Calculated properties

The reaction ZnEt2 → ZnEt* + Et* (dissociative adsorption) on m-ZrO2(-111) surface, adsorbate-free (1.33 nm² supercell) was studied in r2SCAN+rVV10 (remark: not checked against measurements), where its E(pre-reaction complex) − E(surface) − E(gas-phase reactant) equals -1.59 eV, its reaction energy relative to the separated reactants equals -0.97 eV and its ΔE from isolated reactants to the product in its lowest-energy configuration found equals -1.13 eV.

Within ωB97X-D3(BJ), gaseous Rh(OOH)(cod) (cod: 1,5-cyclooctadiene) is found to have an electric dipole magnitude of 2.98 D.